LiVSe2 in R3m; PET-OMAD-S (machine-learned potential); lowest Γ-point phonon frequency excluding acoustic modes (imaginary reported as negative): 153.1 cm⁻¹
rhombohedral SbGaF6 in R-3, no. 148; DFT-HSE06; calculated Eg^dir: 5.426 eV
tetragonal In2GaBAs4 in I-42m, no. 121; PBEsol0; calculated band-gap energy: 1.40 eV
VBBiO in P4/nmm; DFT-r2SCAN; crystallographic density Dx: 7.657 g/cm3; mean nearest-neighbor separation: 2.296 angstrom; length of lattice vector a: 3.302 angstrom; c-axis lattice parameter: 11.41 angstrom; average of the 4 shortest interatomic distances from the Bi site: 2.940 angstrom